Calculated properties

HSE gives an Al-on-N antisite defect in w-aluminum nitride (charge +1, spin 3/2, about C3v symmetry, nucleus: Al with 3 N at 1.85 to 1.86 Å and 1 Al at 2.37 Å, 2.37 Å from the atom with the most spin, mean of 3 alike) (remark: the isotropic part lacks core polarization) a smallest-magnitude principal value of the ²⁷Al hyperfine tensor of 60.3 MHz, an intermediate-magnitude principal value of the ²⁷Al hyperfine tensor of 60.5 MHz and a largest-magnitude principal value of the ²⁷Al hyperfine tensor of 89.1 MHz. HSE predicts that the Fe interstitial in α-aluminum oxide [R$\bar{3}$c] (charge -1, spin 1/2, about C1 symmetry, nucleus: Al with 6 O at 1.73 to 2.02 Å, 4.49 Å from the atom with the most spin) (remark: this charge is never the stable one; the isotropic part lacks core polarization) has a smallest-magnitude principal value of the ²⁷Al hyperfine tensor of -18.3 MHz, an intermediate-magnitude principal value of the ²⁷Al hyperfine tensor of -18.4 MHz and a largest-magnitude principal value of the ²⁷Al hyperfine tensor of -20.1 MHz.